First-principles data

r2SCAN+U predicts that monoclinic BaMoNpO6 (C2) has an avg. Bader vol. (Ba) of 26.2 Å³, an avg. Bader vol. (Np) of 14.6 Å³, an avg. Bader vol. (Mo) of 10.8 Å³ and an avg. Bader vol. (O) of 16.4 Å³. r2SCAN gives tetragonal Ga3InIr4Sr2 (P-4m2) an avg. Bader vol. (Sr) of 17.5 Å³, an avg. Bader vol. (Ir) of 25.4 Å³, an avg. Bader vol. (In) of 17.9 Å³ and an avg. Bader vol. (Ga) of 14.4 Å³. r2SCAN gives La4GeSi3 (Cm) an avg. Bader vol. (La) of 25.2 Å³, an avg. Bader vol. (Ge) of 27.6 Å³ and an avg. Bader vol. (Si) of 26.8 Å³. r2SCAN+rVV10 predicts that K2TlGaBr4 (P2/m) has an avg. Bader vol. (K) of 21.7 Å³, an avg. Bader vol. (Tl) of 32.5 Å³, an avg. Bader vol. (Ga) of 26.1 Å³ and an avg. Bader vol. (Br) of 42.9 Å³. r2SCAN gives orthorhombic AgBaZn2 (Cmcm) an avg. Bader vol. (Ba) of 30.2 Å³, an avg. Bader vol. (Ag) of 23.6 Å³ and an avg. Bader vol. (Zn) of 23.3 Å³. r2SCAN predicts that tetragonal Ba3Cd4La (P4/mmm) has an avg. Bader vol. (Ba) of 32.0 Å³, an avg. Bader vol. (La) of 28.1 Å³ and an avg. Bader vol. (Cd) of 40.6 Å³. r2SCAN predicts that tetragonal InMoRh6 (P4/mmm) has an avg. Bader vol. (Mo) of 12.3 Å³, an avg. Bader vol. (Rh) of 15.1 Å³ and an avg. Bader vol. (In) of 13.7 Å³. r2SCAN predicts that tetragonal In2NiRu (P4/mmm) has an avg. Bader vol. (Ni) of 14.0 Å³, an avg. Bader vol. (Ru) of 18.1 Å³ and an avg. Bader vol. (In) of 15.6 Å³. r2SCAN+rVV10 gives La3P2S (P-3m1) an avg. Bader vol. (La) of 22.4 Å³, an avg. Bader vol. (P) of 32.0 Å³ and an avg. Bader vol. (S) of 29.9 Å³. r2SCAN predicts that rhombohedral AgAuPt2 (R-3m) has an avg. Bader vol. (Pt) of 17.0 Å³, an avg. Bader vol. (Ag) of 14.7 Å³ and an avg. Bader vol. (Au) of 16.1 Å³. r2SCAN predicts that Ca2Ga5Sn (Cmcm) has an avg. Bader vol. (Ca) of 15.0 Å³, an avg. Bader vol. (Ga) of 22.2 Å³ and an avg. Bader vol. (Sn) of 35.6 Å³. r2SCAN+rVV10 predicts that monoclinic C20H12Cl2HgN2 (P2/c) has an avg. Bader vol. (N) of 13.9 Å³, an avg. Bader vol. (H) of 6.5 Å³, an avg. Bader vol. (Hg) of 23.3 Å³, an avg. Bader vol. (C) of 11.1 Å³ and an avg. Bader vol. (Cl) of 33.1 Å³.